DFT results

crystal	symmetry	method	heat of formation [eV per atom]
AlAgAuY	F-43m	optB86b-vdW	-0.6